Simulation summary

Compound & System & Functional & Result \\
\hline
TaI$_5$···SiH$_3$N(CH$_3$)$_2$ reactant complex on the gas-phase ligand-exchange pathway to Ta(N(CH$_3$)$_2$)I4 + SiH$_3$I & S = 0 & ωB97X-D3(BJ) & Si-I internuclear distance for the bond formed in going from reactants to products 3.40 angstrom; Si-I Mayer bond order (bond formed by the reaction) 0.07 \\
hydroxylated anatase TiO$_2$(001) with 4.7×10¹⁴ cm⁻² terminal OH groups & reaction O-H* + HfCl4 → O-HfCl3* + HCl (first ligand exchange), cell cross-section 1.28 nm² parallel to the surface & r2SCAN+rVV10 & zero-point vibrational contribution to the activation energy out of the adsorbed precursor state -0.13 eV; zero-point vibrational energy (ZPVE) correction to the TS energy, relative to the separated reactants -0.07 eV; ZPE correction to the adsorption energy of the unreacted adsorbed state 0.07 eV; ZPE correction to the reaction energy, separated reactants → separated products -0.08 eV \\